Föppl-structure lithium peroxide / r²SCAN / density: 2.39 g/cm³ / energy above competing phases: -38 meV/atom / cohesive energy: 3.72 eV/atom [lab value: density = 2.3 g/cm³]
HfSc3N4 (Cmmm) / r²SCAN / density: 6.73 g/cm³ / energy above competing phases: -4 meV/atom / cohesive energy: 6.88 eV/atom / states at Fermi level: 0.15 per eV per atom
InGeSe (R-3m) / r2SCAN+rVV10 / density: 5.41 g/cm³ / energy above competing phases: 6 meV/atom / cohesive energy: 3.57 eV/atom
Fe2Al2As2O9 (Pbam) / r2SCAN+U / density: 4.34 g/cm³ / energy above competing phases: 8 meV/atom
V2PdCa2O8 (P-1) / r²SCAN / density: 3.95 g/cm³ / energy above competing phases: 18 meV/atom / cohesive energy: 5.71 eV/atom
Mo2TaHfC4 (R-3m) / r²SCAN / density: 11.30 g/cm³ / energy above competing phases: 149 meV/atom / cohesive energy: 7.40 eV/atom / states at Fermi level: 0.30 per eV per atom
LaLuB2O6 (P-1) / r²SCAN / density: 6.25 g/cm³ / energy above competing phases: 28 meV/atom / cohesive energy: 7.08 eV/atom
InAgAc2 (Fm-3m) / r2SCAN+rVV10 / density: 8.61 g/cm³ / energy above competing phases: 22 meV/atom / cohesive energy: 3.77 eV/atom / states at Fermi level: 0.64 per eV per atom
La4O5Te (I-4m2) / r²SCAN / density: 6.19 g/cm³ / energy above competing phases: 67 meV/atom / cohesive energy: 6.64 eV/atom
ZrNb2Sn (P42/mmc) / r²SCAN / density: 8.32 g/cm³ / energy above competing phases: 121 meV/atom / cohesive energy: 5.65 eV/atom / states at Fermi level: 1.40 per eV per atom
SnGeTeSe (R3m) / r2SCAN+rVV10 / density: 5.99 g/cm³ / energy above competing phases: 46 meV/atom / cohesive energy: 3.39 eV/atom
YSbO4 (C2/c) / r²SCAN / density: 6.12 g/cm³ / energy above competing phases: 47 meV/atom / cohesive energy: 5.59 eV/atom
Mg4YKSe6 (P-3m1) / r²SCAN / density: 3.55 g/cm³ / energy above competing phases: 22 meV/atom / cohesive energy: 3.90 eV/atom
calcium titanate (R3c) / r²SCAN / density: 3.99 g/cm³ / energy above competing phases: 10 meV/atom / cohesive energy: 6.49 eV/atom [lab value: CaTiO3 (Pnma): density = 4.1 g/cm³ (293 K)]
Ta7Ti (R-3m) / r²SCAN / density: 15.20 g/cm³ / energy above competing phases: 36 meV/atom / cohesive energy: 7.52 eV/atom / states at Fermi level: 1.37 per eV per atom
CdI2-type silicon disulfide / r2SCAN+rVV10 / density: 2.79 g/cm³ / cohesive energy: 4.31 eV/atom [lab value: SiS2 (Ibam): density = 2020 kg/m³ (298 K), cohesive energy = 4.21 eV per atom (heats of formation)]
MoAlO4 (C2/m) / r²SCAN / density: 5.26 g/cm³ / energy above competing phases: 1 meV/atom / cohesive energy: 6.04 eV/atom
Sc2VB5 (Cmcm) / r²SCAN / density: 4.15 g/cm³ / cohesive energy: 6.29 eV/atom / states at Fermi level: 0.337 per eV per atom
Cu3BaS3 (P6_3/mmc), no spin / r2SCAN+rVV10 / density: 5.29 g/cm³ / cohesive energy: 4.20 eV/atom / states at Fermi level: 0.476 per eV per atom
MgNaSb (P4/nmm) / r2SCAN+rVV10 / density: 3.46 g/cm³ / energy above competing phases: -122 meV/atom / cohesive energy: 2.56 eV/atom
tantalum monoboride (Cmcm) / r²SCAN / density: 14.19 g/cm³ / energy above competing phases: -69 meV/atom / cohesive energy: 7.91 eV/atom / states at Fermi level: 0.20 per eV per atom [lab value: density = 14.2 g/cm³ (orthorhombic, 298 K)]
Sn6LaCa (Fm-3m) / r²SCAN / density: 6.78 g/cm³ / energy above competing phases: 29 meV/atom / cohesive energy: 3.62 eV/atom / states at Fermi level: 0.50 per eV per atom
BeAu2SiSe4 (I-4) / r²SCAN / density: 7.04 g/cm³ / energy above competing phases: 153 meV/atom / cohesive energy: 3.49 eV/atom
W7Ti2La4O27 (P-3) / r²SCAN / density: 7.49 g/cm³ / cohesive energy: 6.75 eV/atom / states at Fermi level: 0.24 per eV per atom
half-Heusler IrHfSb (F-43m) / r2SCAN+rVV10 / density: 13.21 g/cm³ / energy above competing phases: -273 meV/atom / cohesive energy: 6.72 eV/atom
KYZr2Te6 (P-31m) / r²SCAN / density: 4.55 g/cm³ / energy above competing phases: 25 meV/atom / cohesive energy: 4.28 eV/atom
SnBaRb2Te4 (I-42m) / r2SCAN+rVV10 / density: 4.98 g/cm³ / energy above competing phases: 12 meV/atom / cohesive energy: 3.32 eV/atom
RuTcY (Ima2) / r²SCAN / density: 8.81 g/cm³ / cohesive energy: 5.81 eV/atom / states at Fermi level: 0.813 per eV per atom
OsTc7N4 (R3m) / r²SCAN / density: 11.61 g/cm³ / energy above competing phases: 58 meV/atom / cohesive energy: 6.05 eV/atom / states at Fermi level: 0.48 per eV per atom
Sc6S5 (C2/m) / r²SCAN / density: 3.48 g/cm³ / energy above competing phases: 4 meV/atom / cohesive energy: 5.47 eV/atom / states at Fermi level: 0.44 per eV per atom
HgAsP (P4_322) / r2SCAN+rVV10 / density: 7.29 g/cm³ / energy above competing phases: 44 meV/atom / cohesive energy: 2.41 eV/atom / states at Fermi level: 0.07 per eV per atom
ZnNiMn (Cmcm) / r²SCAN / density: 7.91 g/cm³ / energy above competing phases: 53 meV/atom / cohesive energy: 3.30 eV/atom / states at Fermi level: 0.33 per eV per atom